Relaxed structures from a DFT study of Cu on Ga's site at the Sb core of the 90° Shockley partial in GaSb (F-43m)

They can include metastable forms and reference structures, such as a clean host or a free molecule. Learned potentials proposed many of the starting structures, and made any amorphous part.

The defect in the dipole's cell (CuGa287Sb288), relaxed in r2SCAN:
576
Lattice="21.2393 -21.3152 0.0118 23.7565 21.3152 -0.032 0 0 17.3492" pbc="T T T"
Sb 22.112 -18.202 0.013
Ga 24.59 -17.305 0.012
Sb 16.963 -14.638 0.011
Sb 24.48 -14.646 0.008
Ga 19.471 -13.75 0.013
Ga 26.948 -13.713 0.002
Sb 11.882 -11.092 0.021
Sb 19.437 -11.087 0.009
Sb 26.916 -11.069 -0.001
Ga 21.944 -10.204 0.005
Sb 29.425 -7.553 -0.006
Sb 21.981 -7.545 0.006
Ga 24.486 -6.651 0.001
Ga 31.913 -6.67 0.016
Ga 9.309 -6.618 0.017
Ga 16.981 -6.644 0.001
Sb 24.616 -3.995 0.001
Sb 31.932 -4.023 0.013
Sb 9.216 -3.949 0.018
Ga 4.149 -3.1 0.018
Ga 19.657 -3.108 0.001
Ga 27.106 -3.038 -0.009
Sb 20.015 -0.461 0.002
Ga 1.223 0.453 0.034
Sb 22.876 3.095 -0.003
Sb 38.333 3.062 0.007
Sb 15.525 3.23 0
Ga 18.006 4.05 0.001
Ga 25.412 3.987 -0.005
Ga 40.827 4.015 -0.009
Sb 33.101 6.602 0.023
Sb 18.075 6.684 0.005
Sb 25.518 6.655 -0.001
Ga 28.041 7.54 0.002
Ga 35.618 7.525 -0.005
Ga 20.562 7.558 -0.003
Sb 13.123 10.183 -0.017
Sb 20.581 10.208 0.002
Sb 28.07 10.211 -0.001
Ga 15.61 11.047 0.025
Ga 23.07 11.103 -0.007
Ga 30.587 11.098 0.012
Sb 23.026 13.764 -0.01
Sb 30.559 13.773 -0.004
Ga 18.051 14.574 -0.016
Ga 25.519 14.656 -0.011
Sb 25.408 17.318 -0.018
Ga 20.395 18.182 -0.017
Sb 3.765 -0.442 0.099
Ga 8.597 0.433 0.08
Ga 32.995 3.904 0.071
Sb 15.578 13.683 0.065
Ga 34.436 -3.25 0.184
Ga 14.953 0.67 0.337
Sb 34.951 -0.669 0.69
Ga 12.663 0.661 1.338
Sb 37.598 -0.657 1.912
Sb 13.231 -3.857 2.005
Sb 31.033 -0.429 2.005
Ga 26.321 0.42 2.026
Sb 11.879 3.153 2.025
Sb 30.624 -11.094 2.144
Ga 13.174 -6.548 2.096
Sb 28.316 -3.994 2.144
Ga 15.86 -3.045 2.143
Sb 23.749 -0.446 2.148
Ga 42.502 0.471 2.14
Sb 26.676 3.083 2.144
Ga 29.261 3.95 2.098
Ga 7.03 4.059 2.121
Ga 14.295 4.142 2.134
Ga 9.417 7.591 2.1
Sb 21.649 17.29 2.15
Ga 24.118 18.195 2.148
Sb 18.377 -18.192 2.178
Ga 20.866 -17.291 2.183
Sb 20.743 -14.638 2.177
Sb 28.184 -14.616 2.152
Ga 15.643 -13.798 2.18
Ga 23.235 -13.752 2.174
Sb 15.646 -11.107 2.171
Sb 23.196 -11.095 2.17
Ga 33.125 -10.28 2.158
Ga 10.623 -10.161 2.193
Ga 18.168 -10.208 2.18
Ga 25.685 -10.195 2.171
Sb 33.106 -7.654 2.16
Sb 10.636 -7.461 2.181
Sb 18.209 -7.534 2.186
Sb 25.717 -7.542 2.167
Ga 20.736 -6.657 2.176
Ga 28.21 -6.648 2.158
Sb 5.456 -3.963 2.196
Sb 20.867 -3.994 2.184
Ga 37.987 -3.27 2.164
Ga 23.395 -3.093 2.162
Ga 30.804 -3.074 2.2
Ga 7.967 -3.02 2.229
Sb 16.414 -0.429 2.243
Ga 18.909 0.443 2.203
Ga 5.079 0.461 2.25
Sb 4.59 3.107 2.17
Sb 19.161 3.099 2.171
Ga 36.898 3.848 2.167
Ga 21.662 3.99 2.165
Sb 29.305 6.634 2.164
Sb 36.877 6.564 2.154
Sb 21.776 6.65 2.166
Sb 14.355 6.754 2.169
Ga 31.842 7.505 2.199
Ga 16.854 7.556 2.174
Ga 24.278 7.55 2.163
Sb 16.856 10.19 2.188
Sb 24.313 10.216 2.165
Sb 31.871 10.203 2.179
Ga 19.336 11.083 2.17
Ga 26.818 11.112 2.164
Sb 19.29 13.732 2.168
Sb 26.791 13.78 2.161
Ga 21.765 14.634 2.16
Ga 29.3 14.683 2.167
Sb 23.767 20.856 2.158
Ga 35.582 -6.806 2.273
Sb 34.266 2.994 2.273
Sb 35.543 -4.177 2.37
Sb 7.669 -0.354 2.415
Ga 33.464 0.433 2.599
Sb 12.671 -0.377 3.87
Ga 12.077 -2.974 4.227
Sb 41.215 -0.464 4.245
Ga 29.905 0.409 4.198
Ga 38.634 0.447 4.192
Ga 10.677 4.104 4.225
Sb 22.119 -18.199 4.35
Sb 16.961 -14.651 4.342
Sb 24.474 -14.65 4.343
Ga 19.47 -13.76 4.344
Ga 26.954 -13.764 4.336
Sb 19.441 -11.098 4.342
Sb 26.902 -11.116 4.334
Ga 14.388 -10.16 4.329
Ga 21.948 -10.213 4.339
Ga 29.385 -10.246 4.319
Sb 21.988 -7.553 4.338
Sb 29.379 -7.614 4.325
Sb 14.41 -7.464 4.303
Ga 31.88 -6.843 4.334
Ga 24.489 -6.65 4.332
Sb 31.871 -4.23 4.32
Sb 24.616 -3.995 4.327
Ga 19.623 -3.087 4.347
Ga 27.124 -3.099 4.311
Sb 27.393 -0.446 4.284
Ga 22.552 0.445 4.348
Ga 1.242 0.461 4.329
Sb 30.432 3.048 4.342
Sb 15.445 3.1 4.278
Sb 22.887 3.098 4.33
Sb 38.306 3.094 4.314
Sb 8.203 3.23 4.323
Ga 17.934 3.979 4.332
Ga 25.423 3.986 4.302
Ga 40.827 4.002 4.307
Sb 18.044 6.634 4.341
Sb 10.654 6.736 4.254
Sb 25.53 6.659 4.325
Ga 20.536 7.525 4.332
Ga 35.62 7.503 4.332
Ga 13.131 7.597 4.337
Ga 28.052 7.556 4.32
Sb 13.117 10.221 4.338
Sb 20.567 10.18 4.333
Sb 28.093 10.235 4.329
Ga 23.055 11.087 4.333
Ga 30.615 11.144 4.336
Sb 23.014 13.748 4.329
Sb 30.622 13.836 4.329
Ga 18.051 14.595 4.345
Ga 25.506 14.641 4.326
Sb 25.385 17.301 4.318
Ga 20.402 18.199 4.312
Ga 24.597 -17.301 4.352
Sb 11.88 -11.108 4.354
Ga 16.955 -6.608 4.352
Ga 9.389 -6.498 4.358
Sb 39.209 -4.072 4.356
Sb 17.048 -3.935 4.363
Sb 9.413 -3.785 4.359
Ga 4.117 -3.114 4.351
Sb 3.751 -0.453 4.352
Sb 19.997 -0.44 4.423
Ga 15.157 0.428 4.393
Sb 33.09 6.585 4.4
Ga 15.621 11.031 4.365
Sb 15.599 13.658 4.402
Ga 34.277 -3.283 4.544
Ga 33.045 3.88 4.453
Ga 8.787 0.662 4.686
Sb 33.794 -0.689 5.06
Ga 11.072 0.648 5.692
Sb 31.15 -0.674 6.256
Sb 37.657 -0.505 6.432
Ga 42.482 0.456 6.417
Sb 11.826 3.138 6.373
Ga 9.426 7.577 6.443
Sb 18.35 -18.203 6.513
Ga 20.847 -17.306 6.517
Sb 20.731 -14.648 6.517
Sb 28.183 -14.608 6.521
Ga 23.226 -13.765 6.515
Ga 15.693 -13.745 6.51
Sb 15.669 -11.072 6.495
Sb 23.184 -11.107 6.511
Sb 30.628 -11.1 6.486
Ga 33.119 -10.253 6.521
Ga 10.622 -10.17 6.522
Ga 18.189 -10.196 6.508
Ga 25.674 -10.215 6.501
Sb 25.696 -7.565 6.504
Sb 33.109 -7.629 6.528
Sb 10.634 -7.471 6.523
Sb 18.228 -7.533 6.503
Ga 20.752 -6.656 6.505
Ga 28.19 -6.704 6.498
Ga 13.168 -6.553 6.493
Sb 28.254 -4.061 6.496
Sb 5.429 -3.996 6.511
Sb 20.882 -3.998 6.501
Sb 13.218 -3.86 6.48
Ga 30.748 -3.274 6.476
Ga 37.957 -3.17 6.507
Ga 23.412 -3.1 6.498
Ga 7.927 -3.045 6.507
Sb 23.76 -0.452 6.512
Ga 26.274 0.467 6.48
Sb 4.59 3.12 6.51
Sb 19.136 3.088 6.506
Sb 26.63 3.115 6.498
Ga 14.312 4.003 6.464
Ga 21.652 3.977 6.493
Ga 29.186 3.993 6.484
Ga 37.028 3.98 6.525
Ga 7.041 4.07 6.52
Sb 21.768 6.643 6.501
Sb 14.334 6.652 6.485
Sb 29.286 6.663 6.504
Sb 36.943 6.652 6.501
Ga 16.824 7.52 6.509
Ga 24.275 7.535 6.493
Ga 31.822 7.538 6.536
Sb 16.846 10.162 6.53
Sb 24.309 10.202 6.499
Sb 31.861 10.224 6.514
Ga 19.33 11.054 6.502
Ga 26.814 11.094 6.497
Sb 19.299 13.702 6.498
Sb 26.779 13.761 6.494
Ga 21.764 14.64 6.495
Ga 29.285 14.655 6.492
Sb 21.653 17.301 6.486
Ga 24.125 18.207 6.487
Sb 23.792 20.871 6.464
Ga 35.596 -6.803 6.578
Sb 35.563 -4.174 6.644
Ga 15.813 -3.007 6.554
Sb 7.332 -0.428 6.612
Ga 18.682 0.446 6.58
Ga 4.852 0.457 6.558
Sb 34.513 3.054 6.63
Sb 16.077 -0.348 6.737
Ga 35.222 0.474 6.946
Sb 11.065 -0.41 8.203
Ga 30.154 0.439 8.54
Sb 14.443 -7.514 8.64
Ga 11.718 -3.005 8.552
Sb 27.559 -0.454 8.592
Sb 41.38 -0.468 8.625
Ga 38.893 0.432 8.553
Sb 30.474 3.087 8.637
Ga 10.691 4.086 8.559
Sb 10.646 6.715 8.61
Sb 22.112 -18.203 8.688
Ga 24.589 -17.306 8.687
Sb 16.965 -14.638 8.685
Sb 24.48 -14.648 8.683
Ga 19.473 -13.749 8.688
Ga 26.948 -13.714 8.677
Sb 11.879 -11.098 8.696
Sb 19.438 -11.085 8.684
Sb 26.916 -11.072 8.674
Ga 14.4 -10.194 8.668
Ga 21.947 -10.203 8.68
Ga 29.41 -10.205 8.655
Sb 29.425 -7.56 8.669
Sb 21.983 -7.542 8.681
Ga 24.492 -6.651 8.676
Ga 31.92 -6.702 8.69
Ga 9.307 -6.62 8.692
Ga 16.981 -6.645 8.675
Sb 31.965 -4.054 8.69
Sb 39.204 -4.103 8.651
Sb 9.214 -3.951 8.693
Sb 17.106 -3.984 8.669
Sb 24.615 -3.99 8.676
Ga 4.147 -3.1 8.693
Ga 19.658 -3.109 8.675
Ga 27.13 -3.096 8.668
Sb 20.016 -0.461 8.676
Ga 22.534 0.449 8.659
Ga 1.222 0.452 8.708
Sb 8.267 3.113 8.659
Sb 22.868 3.099 8.671
Sb 38.341 3.06 8.681
Sb 15.526 3.231 8.674
Ga 33.074 3.902 8.742
Ga 25.397 3.998 8.67
Ga 40.834 4.016 8.665
Ga 18.006 4.05 8.675
Sb 33.095 6.6 8.697
Sb 18.075 6.684 8.68
Sb 25.511 6.661 8.673
Ga 28.035 7.539 8.678
Ga 35.623 7.519 8.669
Ga 13.135 7.552 8.651
Ga 20.561 7.558 8.671
Sb 13.125 10.18 8.659
Sb 20.581 10.207 8.676
Sb 28.069 10.209 8.674
Ga 15.612 11.042 8.699
Ga 23.069 11.102 8.667
Ga 30.585 11.096 8.686
Sb 15.584 13.677 8.739
Sb 23.026 13.762 8.665
Sb 30.558 13.77 8.67
Ga 18.054 14.571 8.658
Ga 25.518 14.656 8.663
Sb 25.407 17.318 8.656
Ga 20.399 18.181 8.657
Sb 3.765 -0.443 8.773
Ga 8.597 0.434 8.754
Ga 34.465 -3.262 8.86
Ga 14.952 0.671 9.011
Sb 34.982 -0.682 9.372
Ga 12.662 0.662 10.01
Sb 37.621 -0.662 10.596
Sb 13.229 -3.858 10.678
Sb 11.879 3.153 10.7
Sb 28.184 -14.617 10.827
Ga 23.236 -13.752 10.848
Sb 15.646 -11.106 10.846
Sb 23.196 -11.096 10.845
Sb 30.625 -11.096 10.82
Ga 33.127 -10.286 10.835
Ga 25.685 -10.197 10.846
Sb 33.111 -7.661 10.842
Sb 25.714 -7.545 10.845
Ga 28.21 -6.664 10.837
Ga 13.173 -6.549 10.77
Sb 28.305 -4.01 10.841
Ga 37.999 -3.277 10.841
Ga 23.398 -3.094 10.845
Ga 15.859 -3.046 10.816
Sb 31.098 -0.497 10.799
Sb 23.74 -0.444 10.827
Ga 26.301 0.448 10.779
Ga 42.504 0.471 10.816
Sb 4.59 3.106 10.845
Sb 19.16 3.1 10.847
Sb 26.65 3.1 10.83
Ga 36.918 3.852 10.843
Ga 21.66 3.992 10.846
Ga 7.029 4.058 10.796
Ga 14.295 4.142 10.809
Sb 29.301 6.633 10.841
Sb 36.878 6.566 10.832
Sb 21.774 6.651 10.843
Sb 14.355 6.753 10.846
Ga 24.276 7.55 10.845
Ga 9.417 7.59 10.775
Sb 24.312 10.216 10.841
Ga 19.336 11.082 10.845
Ga 26.817 11.112 10.84
Sb 19.291 13.731 10.844
Sb 26.79 13.78 10.835
Ga 21.766 14.633 10.835
Ga 29.299 14.682 10.842
Sb 21.649 17.289 10.825
Ga 24.119 18.195 10.823
Sb 23.769 20.856 10.833
Sb 18.378 -18.192 10.855
Ga 20.867 -17.292 10.857
Sb 20.743 -14.638 10.852
Ga 15.646 -13.796 10.855
Ga 10.621 -10.164 10.868
Ga 18.169 -10.207 10.855
Sb 10.635 -7.464 10.855
Sb 18.21 -7.533 10.861
Ga 35.588 -6.816 10.946
Ga 20.738 -6.656 10.852
Sb 5.455 -3.964 10.87
Sb 20.869 -3.992 10.858
Ga 30.806 -3.154 10.864
Ga 7.965 -3.02 10.903
Sb 16.412 -0.43 10.916
Ga 18.907 0.443 10.877
Ga 5.078 0.46 10.924
Ga 29.227 3.951 10.851
Ga 31.843 7.499 10.883
Ga 16.854 7.556 10.85
Sb 16.857 10.189 10.864
Sb 31.869 10.199 10.853
Sb 35.556 -4.189 11.049
Sb 34.279 3.006 10.969
Sb 7.668 -0.355 11.088
Ga 33.546 0.434 11.291
Sb 12.671 -0.376 12.543
Ga 12.077 -2.974 12.9
Sb 41.221 -0.464 12.922
Ga 38.643 0.449 12.879
Ga 10.677 4.103 12.9
Sb 10.654 6.735 12.93
Sb 22.119 -18.2 13.025
Ga 24.597 -17.302 13.026
Sb 16.962 -14.651 13.018
Sb 24.474 -14.65 13.017
Ga 19.471 -13.76 13.018
Ga 26.954 -13.763 13.011
Sb 11.879 -11.109 13.03
Sb 19.441 -11.098 13.016
Sb 26.902 -11.116 13.01
Ga 14.388 -10.16 13.005
Ga 21.949 -10.212 13.014
Ga 29.385 -10.246 12.995
Sb 21.988 -7.552 13.013
Sb 29.379 -7.613 13.006
Sb 14.409 -7.465 12.977
Ga 31.879 -6.838 13.009
Ga 16.955 -6.608 13.027
Ga 24.49 -6.65 13.011
Ga 9.389 -6.499 13.032
Sb 31.874 -4.225 13.015
Sb 39.211 -4.074 13.038
Sb 24.616 -3.995 13.009
Sb 17.047 -3.935 13.036
Sb 9.413 -3.785 13.033
Ga 4.116 -3.114 13.026
Ga 19.621 -3.086 13.023
Ga 27.124 -3.098 13.014
Sb 3.752 -0.453 13.027
Sb 27.401 -0.446 12.995
Ga 22.546 0.445 13.035
Ga 29.919 0.389 12.977
Ga 1.241 0.461 13.005
Sb 15.445 3.1 12.953
Sb 22.886 3.098 13.01
Sb 38.307 3.094 12.998
Sb 8.203 3.229 12.998
Ga 17.934 3.979 13.01
Ga 25.422 3.985 13.016
Ga 40.827 4.003 12.983
Sb 18.044 6.635 13.017
Sb 25.53 6.659 13.007
Ga 20.536 7.525 13.01
Ga 35.619 7.502 13.012
Ga 13.131 7.597 13.013
Ga 28.052 7.554 13.008
Sb 13.117 10.221 13.017
Sb 20.567 10.181 13.009
Sb 28.093 10.234 13.003
Ga 15.621 11.031 13.041
Ga 23.055 11.087 13.01
Ga 30.615 11.143 13.012
Sb 23.014 13.748 13.005
Sb 30.622 13.836 13.002
Ga 18.052 14.593 13.021
Ga 25.506 14.641 13.001
Sb 25.385 17.302 12.994
Ga 20.403 18.198 12.989
Sb 19.992 -0.44 13.097
Ga 15.157 0.428 13.067
Sb 30.43 3.038 13.05
Sb 33.088 6.584 13.083
Sb 15.599 13.658 13.081
Ga 34.284 -3.28 13.209
Ga 33.04 3.879 13.15
Ga 8.786 0.661 13.359
Sb 33.759 -0.705 13.732
Ga 11.071 0.647 14.365
Sb 11.826 3.137 15.048
Ga 30.745 -3.18 15.135
Sb 31.174 -0.583 15.066
Sb 37.654 -0.504 15.109
Ga 42.482 0.457 15.096
Ga 14.313 4.002 15.139
Ga 9.426 7.578 15.118
Sb 23.793 20.871 15.14
Sb 18.35 -18.203 15.189
Ga 20.847 -17.306 15.192
Sb 20.731 -14.648 15.192
Sb 28.183 -14.607 15.196
Ga 23.227 -13.763 15.189
Ga 15.69 -13.746 15.185
Sb 15.668 -11.073 15.17
Sb 23.185 -11.105 15.186
Sb 30.628 -11.098 15.162
Ga 10.623 -10.167 15.198
Ga 18.187 -10.197 15.182
Ga 25.675 -10.21 15.176
Ga 33.117 -10.245 15.197
Sb 25.7 -7.559 15.181
Sb 33.102 -7.618 15.208
Sb 10.635 -7.469 15.197
Sb 18.226 -7.534 15.177
Ga 20.749 -6.657 15.18
Ga 28.193 -6.684 15.175
Ga 13.169 -6.552 15.167
Sb 5.43 -3.995 15.185
Sb 20.878 -4 15.175
Sb 28.267 -4.043 15.193
Sb 13.218 -3.859 15.153
Ga 37.949 -3.168 15.183
Ga 23.404 -3.1 15.18
Ga 7.929 -3.045 15.181
Ga 15.813 -3.007 15.228
Sb 23.76 -0.455 15.187
Ga 26.284 0.436 15.22
Ga 4.853 0.457 15.233
Sb 4.59 3.121 15.185
Sb 19.137 3.088 15.182
Sb 26.654 3.094 15.185
Ga 21.652 3.976 15.176
Ga 29.218 3.981 15.232
Ga 37.01 3.978 15.202
Ga 7.042 4.071 15.194
Sb 21.77 6.642 15.178
Sb 14.334 6.652 15.16
Sb 29.292 6.658 15.181
Sb 36.941 6.652 15.179
Ga 16.823 7.521 15.186
Ga 24.277 7.535 15.175
Ga 31.82 7.542 15.221
Sb 16.845 10.164 15.207
Sb 24.309 10.202 15.175
Sb 31.863 10.227 15.188
Ga 19.33 11.055 15.178
Ga 26.815 11.094 15.173
Sb 19.298 13.702 15.175
Sb 26.78 13.761 15.168
Ga 21.764 14.64 15.171
Ga 29.286 14.655 15.166
Sb 21.652 17.302 15.163
Ga 24.125 18.207 15.163
Ga 35.591 -6.794 15.253
Sb 35.553 -4.167 15.323
Sb 7.333 -0.428 15.288
Ga 18.681 0.446 15.257
Sb 34.496 3.058 15.327
Sb 16.076 -0.348 15.411
Ga 35.211 0.473 15.593
Sb 11.066 -0.41 16.878
Ga 11.721 -3.005 17.227
Cu 30.103 0.437 17.189
Ga 38.887 0.435 17.228
Ga 10.692 4.085 17.233
Ga 14.401 -10.191 17.343
Ga 29.409 -10.199 17.329
Sb 14.444 -7.511 17.314
Sb 39.199 -4.1 17.327
Sb 17.106 -3.983 17.344
Sb 41.374 -0.466 17.302
Sb 27.681 -0.448 17.259
Ga 22.534 0.444 17.334
Sb 30.484 2.947 17.314
Sb 8.267 3.114 17.333
Sb 10.646 6.715 17.284
Ga 13.135 7.554 17.325
